Simulation summary

| Formula | Space group | System | Functional | Remark | Result |
|---|---|---|---|---|---|
| elementary step CHCHCHC* → CHCHC* + CH* on Al3Sc(111) with mixed Al/Sc termination | - | - | harmonic transition-state theory on r²SCAN+rVV10//rev-vdW-DF2 | the same calculation in rev-vdW-DF2 missed its lab check on barriers; a much lower path may exist | base-10 logarithm of the forward reaction rate constant in s⁻¹ at 200 °C -2.2; base-10 logarithm of the forward reaction rate constant in s⁻¹ at 300 °C 0.5; base-10 logarithm of the forward reaction rate constant in s⁻¹ at 400 °C 2.4; log10 of the site-normalized backward rate constant in s⁻¹ at unit coverages, 300 °C 4.0 |
| amorphous-phase InGaZnO4 | - | O atom (bonded to 4 Zn; 2.98 Å from the defect) at an O vacancy holding one H (charge +1; as H on metal; the missing O was bonded to 3 In and 1 Zn; nearest metals In at 2.1 Å, In at 2.3 Å, In at 2.4 Å, Zn at 2.4 Å and Zn at 3.0 Å) | r2SCAN meta-GGA | not checked against measurements; a learned potential made the glass; without the cell's charged background, about 0.2 eV higher per unit of positive charge; with the core hole its sign may differ | O 1s binding energy shift in the initial-state approximation, relative to the O mean in the pristine film 0.34 eV; O 1s binding energy shift without final-state effects, relative to the same atom in the absence of the defect 0.34 eV |
| aqueous [SnF(OH)3(H2O)2] | - | octahedral, singlet | B3LYP-D4/C-PCM with 12 explicit outer waters | - | mean Sn–F bond distance 2.012 angstrom; average Sn–OH bond length 2.041 angstrom; Sn–water bond distance (avg.) 2.198 angstrom; number of solute–outer water hydrogen bonds with the solute as donor 7; number of hydrogen bonds donated to the solute by outer-shell water molecules 6 |
| dissociative electron capture by BH2(SiH3) in the gas phase giving BH2 + SiH3⁻ | - | - | ωB97M-V//ωB97X-D3(BJ) | not checked against measurements | thermodynamic threshold (T = 0 K) 2.27 eV |
| adatom of nitrogen on the NiAl(110) surface terminated by a mixed aluminum–nickel layer | - | 1.4 N atoms per nm², energetically preferred site | r²SCAN+rVV10 on rescaled rev-vdW-DF2 geometries | the same calculation in rev-vdW-DF2 missed its lab check on pure metals | energy of adsorption per nitrogen atom from NH3 gas with 3/2 H2 gas given off (negative for an exothermic process) 0.53 eV |
| hydroxylated monoclinic ZrO2(-111) surface bearing 4.5 bridging OH/nm², after 1.5 OH/nm² were substituted by F | - | 1.33 nm² surface cell | r²SCAN+rVV10 | from a provisional projection | ⟨ICOHP⟩ of intact Zr–O back bonds, before modification, surface Zr sites taking up 1 added F -3.87 eV; post-modification mean ICOHP of surviving back bonds to O at surface Zr bonded to 1 added F -3.85 eV |
| amorphous In-Ga-Zn-O (In:Ga:Zn = 5:1:3) | - | Ga atom (bonded to 5 O; 2.55 Å from the defect) at an O vacancy (charge +2; the missing O was bonded to 1 Ga and 2 Zn; nearest metals Zn at 2.4 Å, Ga at 2.5 Å, Zn at 2.7 Å, Zn at 3.0 Å and Zn at 3.4 Å) | HSE06 on r²SCAN geometries | such values missed their lab check; a learned potential made the glass; includes a lasting rearrangement of the glass | ⁷¹Ga quadrupole coupling constant (C_Q) 12.0 MHz |
| hexagonal silicon | P6_3/mmc | slip by 1/3[-12-10] on (10-10), glide plane in the 2.21 Å interlayer gap | r2SCAN meta-GGA | not checked against measurements | unstable stacking fault energy γ_usf with relaxation only normal to the slip plane 1880 mJ/m²; fractional slip displacement at the energy maximum, relaxed only along the plane normal 0.5; ideal shear strength (atoms relaxed only normal to the slip plane) 16.06 GPa |
| bond-breaking step that turns adsorbed AlCl2F into adsorbed AlClF plus chlorine adatom on Al/Rh-terminated RhAl(110) | - | - | harmonic transition-state theory on optB88-vdW//rev-vdW-DF2 | the same calculation in rev-vdW-DF2 missed its lab check on barriers; the saddle has no imaginary mode on a rigid slab | base-10 logarithm of the forward reaction rate constant in s⁻¹ at 200 °C 11.1; base-10 logarithm of the forward reaction rate constant in s⁻¹ at 300 °C 11.5; base-10 logarithm of the forward reaction rate constant in s⁻¹ at 400 °C 11.7; log10 of the site-normalized backward rate constant in s⁻¹ at unit coverages, 300 °C 10.5; log10 of the fraction of gas-phase collisions with the surface that lead to reaction at 300 °C 0.0 |
| clean W(110) compared with amorphous SiO2 with an OH density of 4.1 nm⁻² | - | initial uptake of tetrakis(ethylmethylamido)hafnium after the inhibitor acetic acid (100 Pa; a layer with a one-molecule gap in each cell wherever it stays), precursor partial pressure 10 Pa | transition-state theory on optB88-vdW//r²SCAN+rVV10 (no better than guessing on published processes) | r2SCAN+rVV10 missed its lab check on sticking probabilities; first steps on ideal surfaces, not a film's selectivity; one patch of a glass that a learned potential made; the slab has a lower form; this approach missed its lab check on selectivity; uptake on SiO2 is rough; uptake on W(110) is rough | log10 of the uptake selectivity for W(110) over SiO2 (ratio of rates) at 150 °C -25.4 |
| surface decomposition of CH3N* to CH3* + N* on the Si termination of CoSi2(111) | - | - | optB88-vdW//rev-vdW-DF2 | not checked against measurements; the surface itself rearranges | reaction energy E_rxn, non-interacting separate adsorbates 0.22 eV |
| sinoite (disilicon dinitride oxide) | - | carbon atom occupying a nitrogen lattice site (C_N), most favourable atomic arrangement for each defect charge | DD-r²SCAN | not checked against measurements | charge-state +1 relaxation volume, Fermi level pinned to the valence band edge 2.4 Å³; defect relaxation volume in charge state +1 at E_F = E_CBM 12.5 Å³; strain derivative of the defect formation energy, dE_f/dε, for biaxial tension in the (001) plane, q = +1, E_F at the VBM 7 meV/%; dE_f/dε (uniaxial stress ∥ [100], tensile ε > 0, q = +1, E_F = E_VBM) 19 meV/% |
| amorphous Ga2O3 | - | O atom (bonded to 3 Ga; 3.30 Å from the defect) at an O vacancy (charge +2; the missing O was bonded to 3 Ga; nearest metals Ga at 1.9 Å, Ga at 2.0 Å, Ga at 2.1 Å, Ga at 2.7 Å and Ga at 2.9 Å) | LAK on r²SCAN geometries | such values missed their lab check; a learned potential made the glass | electric quadrupole coupling constant C_Q of the O-17 nucleus 5.67 MHz |
| the reaction CH3CCH* → CH2CCH* + H* on Si-terminated hexagonal MoSi2(10-11) | - | - | harmonic transition-state theory on optB88-vdW//rev-vdW-DF2 | the same calculation in rev-vdW-DF2 missed its lab check on barriers | base-10 logarithm of the forward reaction rate constant in s⁻¹ at 200 °C 6.8; base-10 logarithm of the forward reaction rate constant in s⁻¹ at 300 °C 7.9; base-10 logarithm of the forward reaction rate constant in s⁻¹ at 400 °C 8.6; log10 of the site-normalized backward rate constant in s⁻¹ at unit coverages, 300 °C 6.9; log10 of the fraction of gas-phase collisions with the surface that lead to reaction at 300 °C 0.0 |
| deprotonation of [Ru(H2O)6]²⁺ in water to give [Ru(OH)(H2O)5]⁺ and H⁺ | - | - | PBE0-D3(BJ)/SMD//B3LYP-D4 with 12 explicit outer waters | the same calculation in ωB97M-V/SMD missed its lab check; the method's mean absolute error on like measurements is 2.2 log units; a structure keeps a stray imaginary mode | pK_a at 25 °C 6.8 |
| gaseous OsMe | - | name: methylosmium | binary-encounter-Bethe (BEB) theory on Hartree-Fock orbitals with an ωB97M-V threshold | not checked against measurements; Hartree-Fock's electronic state may differ from DFT's | peak total electron-impact ionisation cross-section 9.43 Å²; electron kinetic energy at the ionisation cross-section peak (E_peak) 66 eV |
| isolated Ru adatom on Co(0001) whose top layer contains Au at a fraction of 1/4 | - | - | RPBE | the added element's arrangement is assumed | energy change for site exchange with a surface atom -1.004 eV |
| polar orthorhombic (Pca21) Hf0.5Zr0.5O2 with In on 12.5% of the cation sites and Nb on 12.5% of the cation sites | - | 0 GPa, one Hf12Zr12In4Nb4O64 quasirandom supercell, spatially uniform +P to −P switching, tetragonal pathway | DFT (PBEsol) | not checked against measurements | barrier height for polarization switching 48.4 meV per formula unit; energy of the switched state relative to the initial state, with the dopant sites unchanged -0.8 meV per formula unit; half of the polarisation reversal 2P_s along the c-axis 53.4 μC/cm² |
| isolated W adatom on Mo(110) whose top layer contains Ni at a fraction of 1/4 | - | - | RPBE | not checked against measurements; the added element's arrangement is assumed | hopping diffusion barrier E_hop along the lowest-barrier direction 1.115 eV; surface exchange barrier 1.166 eV |
| gas-phase reaction ZnI2 → ZnI + I | - | - | ωB97M(2)//PBE0-D3(BJ) | - | molar reaction enthalpy at 298 K 313.5 kJ mol⁻¹ |
| a-Si3N4 with 4.3 NH2/nm² and 4.3 NH/nm² | - | H2 adsorbed on a full inhibitor layer of acetic acid (bound by AcOH + NH2* → C2H3O2* + NH3; 4.3 per nm²), 1.16 nm² supercell | HSE06-D3(BJ)//r²SCAN+rVV10 | r2SCAN+rVV10 missed its lab check on layers' densities and losses; one patch of a glass that a learned potential made; the slab has a lower form | molecular ΔE_ads (negative for binding) -0.10 eV |
| hexagonal ruthenium | P6_3/mmc | B trapped at a vacancy, B–Ru coordination number 8, vacancy formation term included, B chemical potential of α-rhombohedral boron | PBEsol on rescaled r²SCAN geometries | not checked against measurements | solution energy without ZPE correction 1.99 eV |
| gaseous Zr(NHMe)(OMe)3⁻ | - | doublet, anion of: trimethoxo(methylamido)zirconium | ωB97X-D3(BJ) | the ion is at best metastable | largest ∠O–Zr–O 162 deg |
| O vacancy holding one H in amorphous In-Ga oxide (In:Ga = 1:1) | - | N = 8 sites, environment 1 In + 2 Ga, mean | HSE06 hybrid DFT | a learned potential made the glass; not checked against measurements; the RPA puts such levels lower in energy; some of its traps are shallow in r2SCAN, and may ionise in a larger cell | (+/−) defect level below the bottom of the conduction band -0.80 eV; +1/-1 defect level depth below the conduction band edge (positive = below E_C), after any hop to a lower-energy site in each charge state -0.91 eV |
| gaseous [Ag(NH2)]2 | - | - | PBE0-D3(BJ) | - | shortest center-to-ligand Ag-N distance 2.224 angstrom; longest Ag–N coordination distance at the Ag center 2.227 angstrom; partial charge on the central Ag from IAO population analysis 0.56 e; QTAIM charge on the central Ag 0.48 e; separation of the two central atoms 2.741 angstrom |
| gaseous Hf(NEt2)4 | - | name: tetrakis(diethylamido)hafnium | PBE0-D3(BJ)//ωB97X-D3(BJ) | not checked against measurements | vertical IP 6.73 eV; first adiabatic ionization energy 6.56 eV |
| initially bare InP(110), after adsorbing 10.9 F per nm² | - | 1.47 nm² cell | r²SCAN+rVV10 | a rebuilt layer, which a real surface needn't reach | initial-state mean Bader charge of the surface indium atoms that go on to bond 2 added F 0.89 e; mean net atomic charge (Bader) after modification, surface In with 2 added F neighbors 1.33 e; mean In–P back-bond length before modification, for back bonds that stay intact, surface In bonded to 2 of the added F 2.535 angstrom; d_bb(In–P), mean over intact back bonds, after modification, surface In bonded to 2 added F 2.503 angstrom |
| a-GaZnO (Ga:Zn = 1:1) | - | O atom (bonded to 3 Ga at 1.89 to 2.03 Å), sample 1, generated by quenching, no defect introduced | HSE06 on r²SCAN geometries | such values missed their lab check; a learned potential made the glass | electric quadrupole coupling constant C_Q of the O-17 nucleus 6.29 MHz |
| gaseous RuOI2⁺ | - | doublet, cation of: diiodooxoruthenium | ωB97X-D3(BJ) | - | E_ZPE 0.128 eV |
| gaseous tetrakis(trifluorophosphine)nickel (Ni(PF3)4) | - | F atom (bonded to P; one of 12 alike), free molecule | RPBE ΔSCF on r²SCAN+rVV10 geometries | its lab check passed, but lacked some of these elements | F 1s photoelectron peak position on a vacuum-referenced binding-energy scale calibrated with one experimental line 693.64 eV; F 1s binding energy shift relative to F bonded to H in gas-phase HF -0.67 eV |
| second transition state in the aqueous cleavage of the Si-O bond of Si(CH3)(OH)2-OSiH3 (a cluster model of a low-k organosilicate) by HF with acetic acid | - | 3 further explicit waters, etchant at 1 mol/L, its parts already together, associative path; at this point: H transfer | B3LYP-D4/C-PCM | - | Si–O_LG distance (LG: leaving group) 1.744 angstrom; imag. freq. (abs. value) 466 1/cm |
| gaseous Si(iBu)Cl2⁺ | - | singlet, cation of: dichloro(isobutyl)silicon | ωB97X-D3(BJ) | - | center-to-ligand Si-C separation 1.825 angstrom; center-to-ligand Si-Cl separation 1.964 angstrom; minimum bond angle θ(C–Si–Cl) 121 deg; largest C–Si–Cl bond angle 123 deg; Cl–Si–Cl interatomic angle 116 deg |